WI3_ads → WI2_ads + I_ads on silicon-terminated tetragonal WSi2(112)
functional: harmonic transition-state theory on rev-vdW-DF2
remark: this method missed its lab check on barriers
log10 of the forward rate constant in s⁻¹ (200 °C): 11.6
log10 of the forward rate constant in s⁻¹ (300 °C): 11.7
log10 of the forward rate constant in s⁻¹ (400 °C): 11.8
log10 of the backward rate constant in s⁻¹ (300 °C, per site at unit coverages): 10.3

the reaction cyclo[CCCH2CH2CCHCH2CH2]* + O* → cyclo[CCCH2CH2CHCCH2CH]* + OH* on Ir(211)
functional: harmonic transition-state theory on rev-vdW-DF2
remark: this method missed its lab check on barriers; the barrier may be too low, as DFT didn't follow the whole path
log10 of the forward rate constant in s⁻¹ (200 °C, per site at unit coverages): -9.2
log10 of the forward rate constant in s⁻¹ (300 °C, per site at unit coverages): -5.3
log10 of the forward rate constant in s⁻¹ (400 °C, per site at unit coverages): -2.5
log10 of the backward rate constant in s⁻¹ (300 °C, per site at unit coverages): -5.4

reaction Mo(EtCp)2* + H* → Mo(EtCp)* + EtCpH* on Mo(110), EtCpH: 1-ethylcyclopentadiene
functional: harmonic transition-state theory on RPBE//rev-vdW-DF2
remark: the saddle is only one stage's, and another may be higher; DFT didn't follow the whole path
log10 of the forward rate constant in s⁻¹ (200 °C, per site at unit coverages): -3.6
log10 of the forward rate constant in s⁻¹ (300 °C, per site at unit coverages): -0.6
log10 of the forward rate constant in s⁻¹ (400 °C, per site at unit coverages): 1.4
log10 of the backward rate constant in s⁻¹ (300 °C, per site at unit coverages): 9.2

the reaction CHCCHCCH* → CHCCH* + CHC* on Al-terminated RuAl(100)
functional: harmonic transition-state theory on optB88-vdW//rev-vdW-DF2
remark: the same calculation in rev-vdW-DF2 missed its lab check on barriers; no saddle was found on the path
log10 of the forward rate constant in s⁻¹ (200 °C): -4.2
log10 of the forward rate constant in s⁻¹ (300 °C): -1.0
log10 of the forward rate constant in s⁻¹ (400 °C): 1.3
log10 of the backward rate constant in s⁻¹ (300 °C, per site at unit coverages): 4.2

the reaction RhCl(PF3)2* + Al* → Rh(PF3)2* + AlCl* on Rh(111)
functional: harmonic transition-state theory on RPBE//rev-vdW-DF2
log10 of the forward rate constant in s⁻¹ (200 °C, per site at unit coverages): 13.0
log10 of the forward rate constant in s⁻¹ (300 °C, per site at unit coverages): 13.1
log10 of the forward rate constant in s⁻¹ (400 °C, per site at unit coverages): 13.1

reaction Ru(C2H5)Cp(CO)2* → Ru(C2H5)Cp(CO)* + CO* on Ru(0001) precovered with 1.3 (Cp) per nm², supercell area of 1.59 nm²
functional: harmonic transition-state theory on optB88-vdW//rev-vdW-DF2
remark: the same calculation in rev-vdW-DF2 missed its lab check on clean surfaces' barriers; may be too fast, as any rise to the separated fragments isn't counted
log10 of the forward rate constant in s⁻¹ (200 °C): 12.9
log10 of the forward rate constant in s⁻¹ (300 °C): 12.9
log10 of the forward rate constant in s⁻¹ (400 °C): 12.9
log10 of the reaction probability per collision from the gas (300 °C, if the layer doesn't block it): 0.0

CH2CH* ⟶ C2H2* + H* at the Si-terminated (011) facet of PtSi (lattice constants b < a < c)
functional: harmonic transition-state theory on optB88-vdW//rev-vdW-DF2
remark: the same calculation in rev-vdW-DF2 missed its lab check on barriers
log10 of the forward rate constant in s⁻¹ (200 °C): -3.3
log10 of the forward rate constant in s⁻¹ (300 °C): -0.7
log10 of the forward rate constant in s⁻¹ (400 °C): 1.2
log10 of the backward rate constant in s⁻¹ (300 °C, per site at unit coverages): -0.5

the reaction CH3NH* → CH3* + NH* on Mo/N-terminated β-Mo2N(001)
functional: harmonic transition-state theory on RPBE//rev-vdW-DF2
log10 of the forward rate constant in s⁻¹ (200 °C): -3.2
log10 of the forward rate constant in s⁻¹ (300 °C): -0.4
log10 of the forward rate constant in s⁻¹ (400 °C): 1.7
log10 of the backward rate constant in s⁻¹ (300 °C, per site at unit coverages): -4.4

the reaction CHNH* → HCN* + H* on Si-terminated C54-TiSi2(111)
functional: harmonic transition-state theory on RPBE//rev-vdW-DF2
log10 of the forward rate constant in s⁻¹ (200 °C): 2.2
log10 of the forward rate constant in s⁻¹ (300 °C): 4.1
log10 of the forward rate constant in s⁻¹ (400 °C): 5.5
log10 of the backward rate constant in s⁻¹ (300 °C, per site at unit coverages): 7.7

SiHI(ads) → SiI(ads) + H(ads) on hexagonal MoSi2(10-11) (Si termination)
functional: harmonic transition-state theory on r2SCAN+rVV10//rev-vdW-DF2
remark: the same calculation in rev-vdW-DF2 missed its lab check on barriers; the surface itself rearranges; no saddle was found on the path
log10 of the forward rate constant in s⁻¹ (200 °C): 12.2
log10 of the forward rate constant in s⁻¹ (300 °C): 12.4
log10 of the forward rate constant in s⁻¹ (400 °C): 12.6

splitting of surface-bound CoH(PF3)4 into surface-bound Co(PF3)4 and H on the Al/Co-terminated (110) face of CoAl already carrying 1.9 PF3 adsorbates per square nanometer, supercell area of 1.6 nm²
functional: harmonic transition-state theory on RPBE//rev-vdW-DF2
remark: the program warned about an electronic state; may be too fast, as any rise to the separated fragments isn't counted; the reactant is unbound in this method, so this means little
log10 of the forward rate constant in s⁻¹ (200 °C): 5.3
log10 of the forward rate constant in s⁻¹ (300 °C): 6.7
log10 of the forward rate constant in s⁻¹ (400 °C): 7.7

loss of the acetylacetonate ligand from Al(CH3CH(CH2)CH3)(acac)* to give Al(CH3CH(CH2)CH3)* and acac* on Al/Ni-terminated NiAl(110), acac: acetylacetonate
functional: harmonic transition-state theory on optB88-vdW//rev-vdW-DF2
remark: the same calculation in rev-vdW-DF2 missed its lab check on barriers; DFT didn't follow the whole path
log10 of the forward rate constant in s⁻¹ (200 °C): 1.2
log10 of the forward rate constant in s⁻¹ (300 °C): 3.1
log10 of the forward rate constant in s⁻¹ (400 °C): 4.5
log10 of the backward rate constant in s⁻¹ (300 °C, per site at unit coverages): 11.0

SiH2F* ⟶ SiH2* + F* at the Si-terminated (011) facet of IrSi (lattice constants b < a < c)
functional: harmonic transition-state theory on r2SCAN+rVV10//rev-vdW-DF2
remark: the same calculation in rev-vdW-DF2 missed its lab check on barriers; the saddle has no imaginary mode on a rigid slab
log10 of the forward rate constant in s⁻¹ (200 °C): 8.8
log10 of the forward rate constant in s⁻¹ (300 °C): 9.4
log10 of the forward rate constant in s⁻¹ (400 °C): 9.9
log10 of the backward rate constant in s⁻¹ (300 °C, per site at unit coverages): 6.2

elementary step Ta(CH3O)3* + * → Ta(CH3O)2* + CH3O* on Al-terminated Al3Ta(110)
functional: harmonic transition-state theory on RPBE//rev-vdW-DF2
log10 of the forward rate constant in s⁻¹ (200 °C): 6.7
log10 of the forward rate constant in s⁻¹ (300 °C): 7.9
log10 of the forward rate constant in s⁻¹ (400 °C): 8.7
log10 of the backward rate constant in s⁻¹ (300 °C, per site at unit coverages): 7.3

AlBrI2* → AlI2* + Br* on the Al-terminated Al3Ti(110) surface
functional: harmonic transition-state theory on r2SCAN+rVV10//rev-vdW-DF2
remark: the same calculation in rev-vdW-DF2 missed its lab check on barriers
log10 of the forward rate constant in s⁻¹ (200 °C): 11.5
log10 of the forward rate constant in s⁻¹ (300 °C): 11.7
log10 of the forward rate constant in s⁻¹ (400 °C): 11.8
log10 of the backward rate constant in s⁻¹ (300 °C, per site at unit coverages): 11.7
log10 of the reaction probability per collision from the gas (300 °C): 0.0

the reaction cyclo[CH(SiI3)CHCHCHCH]* → cyclo[CH(SiI2)CHCHCHCH]* + I* on Ni/Si-terminated NiSi(111)
functional: harmonic transition-state theory on optB88-vdW//rev-vdW-DF2
remark: the same calculation in rev-vdW-DF2 missed its lab check on barriers
log10 of the forward rate constant in s⁻¹ (200 °C): 8.7
log10 of the forward rate constant in s⁻¹ (300 °C): 9.4
log10 of the forward rate constant in s⁻¹ (400 °C): 9.8
log10 of the backward rate constant in s⁻¹ (300 °C, per site at unit coverages): -3.4
log10 of the reaction probability per collision from the gas (300 °C): 0.0

CH2NH(ads) → CHNH(ads) + H(ads) on the Co(0001) surface
functional: harmonic transition-state theory on r2SCAN+rVV10//rev-vdW-DF2
remark: the same calculation in rev-vdW-DF2 missed its lab check on barriers
log10 of the forward rate constant in s⁻¹ (200 °C): 10.7
log10 of the forward rate constant in s⁻¹ (300 °C): 11.1
log10 of the forward rate constant in s⁻¹ (400 °C): 11.5
log10 of the backward rate constant in s⁻¹ (300 °C, per site at unit coverages): 6.9
log10 of the reaction probability per collision from the gas (300 °C): 0.0

formation of AlCl2* and N(CH3)2* from Al(N(CH3)2)Cl2* on the Al-terminated γ-TiAl(110) slab
functional: harmonic transition-state theory on optB88-vdW//rev-vdW-DF2
remark: the same calculation in rev-vdW-DF2 missed its lab check on barriers
log10 of the forward rate constant in s⁻¹ (200 °C): 3.8
log10 of the forward rate constant in s⁻¹ (300 °C): 5.5
log10 of the forward rate constant in s⁻¹ (400 °C): 6.7
log10 of the backward rate constant in s⁻¹ (300 °C, per site at unit coverages): 8.4
log10 of the reaction probability per collision from the gas (300 °C): 0.0

reaction AlH(acac)* → Al(acac)* + H* on Cu(111), acac: acetylacetonate
functional: harmonic transition-state theory on rev-vdW-DF2
remark: this method missed its lab check on barriers
log10 of the forward rate constant in s⁻¹ (200 °C): 10.9
log10 of the forward rate constant in s⁻¹ (300 °C): 11.3
log10 of the forward rate constant in s⁻¹ (400 °C): 11.6
log10 of the backward rate constant in s⁻¹ (300 °C, per site at unit coverages): 10.9